Simulation summary

Crystal  Space group  System  Functional  Remark  Result
Ru(dmbd)(CO)2(g) + HBr(g) → RuH(dmbd)Br(CO)2(g) (oxidative addition)  -  dmbd: 2,3-dimethylbutadiene  r2SCAN-D4//ωB97X-D3(BJ)  the same calculation in ωB97M-V missed its lab check on transition metals' reaction enthalpies; the path may end in a higher isomer of the product  ΔrH(298 K) -100.0 kJ mol⁻¹
hexagonal La2O3  P-3m1  Fe on La's site, with the pure elements as reservoirs  r2SCAN with HSE06 band edges  not checked against measurements  midgap formation energy 5.68 eV; most stable charge state with the Fermi level at midgap 0.00 e
hexagonal MoP  P-6m2  Ag solute, Δμi ≤ 0 and vacancy E_f ≥ 0 as the only bounds on the rich limits, no limits from other compounds  PBEsol on r2SCAN geometries  not checked against measurements  Mo-rich equilibrium activation enthalpy of interstitial diffusion, with its most stable site as the zero of energy 5.66 eV; P-rich equilibrium activation enthalpy of interstitial diffusion, with its most stable site as the zero of energy 6.37 eV
monoclinic HfO2  P2_1/c  hydrogen in an interstitial position next to calcium incorporated on the hafnium sublattice, total magnetic moment 1 μB for q = -2 and 0 μB for q = -3, metastable configuration at q = -2  DD-r2SCAN  one charge is never the lowest (negative U); the pair isn't bound at some charges; such values missed their lab check  energy released on relaxing charge state -2 from the equilibrium geometry of charge state -3 to its own 1.79 eV; Huang–Rhys factor in charge state -2, starting from the geometry of charge state -3 56; ħω_eff, charge state q = -2, along the -2/-3 configuration coordinate 29 meV; energy released on relaxing charge state -3 from the equilibrium geometry of charge state -2 to its own 2.27 eV; Huang–Rhys factor in charge state -3, starting from the geometry of charge state -2 58; ħω_eff, charge state q = -3, along the -2/-3 configuration coordinate 36 meV
OH-terminated α-cristobalite SiO2(101) bearing 4.9 single Si–OH groups per square nanometer  -  N atom (in C8H23N4Ta; bonded to 2 C and Ta) of the adsorbed product of the step O-Ta(NMe2)4* + H → O-Ta(NMe2)3(NMeCH2)* + H2 (earlier: Ta(NMe2)5 binds at O-H and loses NMe2 as HNMe2), surface concentration Γ = 0.61 nm⁻²  r2SCAN on r2SCAN+rVV10 geometries  the product may have lower forms  N Bader charge (ground state) -1.32 e; Bader charge on core-ionised N, counting the hole's positive charge -1.25 e; adsorbate Bader electron gain in the core-hole state (overstates charge transfer) 0.14
β-phase Si3N4 (0001) surface functionalized with fluorine at 6.0 atoms/nm² and NH at 6.0 groups/nm²  -  etch step (*N)2SiF2 + CHF3(g) → (*N)SiF3 + *N(CHF2) (CHF3 breaking the Si-N back bond; once the site has reacted with 1 HF; the site also has a dative bond to *NH2), periodic slab with a lateral area of 1.50 nm²  r2SCAN+rVV10  one edge is a state of the slab's back  calculated thin-slab energy gap before the reaction step, taking surface states into account 4.61 eV; calculated HOMO–LUMO gap of the thin slab at the transition state, including surface states 1.20 eV; calculated HOMO–LUMO gap of the thin slab with the reaction products adsorbed, including surface states 4.54 eV
monoclinic ZrO2  P21/c  Ga on Zr's site next to Nb on Zr's site, charge +1, spin 1/2, about C1 symmetry, nucleus: Ga with 6 O at 1.91 to 2.15 Å, part of the defect, 2.15 Å from the atom with the most spin  HSE06 hybrid DFT  a lower, rearranged state exists; the isotropic part lacks core polarization  A_iso(⁶⁹Ga) -43.1 MHz; Ga-69 dipolar hyperfine constant A_dip (A∥ = A_iso + 2A_dip) -0.74 MHz
Th diffusion along the Σ3 (112)[1-10] symmetric tilt grain boundary in fcc Ir  -  -  RPBE  the same calculation in r2SCAN missed its lab check  migration energy of the Th–vacancy pair on Ir sites along [1-10] 2.47 eV; migration energy of the Th–vacancy pair on Ir sites along [11-1] 3.29 eV